DFT results

formula; symmetry; functional; result
NaFeF4; P21/c; r2SCAN+U; enthalpy of formation -2.8 eV atom⁻¹
Tl₂Mn(SeO₄)₂·6H₂O; P2₁/c; r2SCAN+U; "elastic modulus c11 32.9 GPa; elastic modulus c12 19.2 GPa; elastic modulus c13 21.2 GPa; elastic modulus c22 39.6 GPa; elastic modulus c23 16.4 GPa; elastic modulus c33 42.4 GPa"